Calculated properties

Within r2SCAN+rVV10, the band of the Si-O stretch of OH bonded to Si (mixed with the bend of OH bonded to Si; motion of the slab's own bonds; the higher in wavenumber of 2 such; 2 modes per cell) at the reacting site after the step O-H* + Si(nPr)(OMe)3 → O-Si(OMe)3* + C3H8 on amorphous SiO2 slab bearing 4.1 OH per square nanometer of surface (slab model with a cell area of 1.5 nm²) (remark: such values missed their lab check in r2SCAN+rVV10; one small patch, and a learned potential made the glass; the product may have lower forms) is found to have an intensity-weighted band centre (harmonic) of 994 cm⁻¹.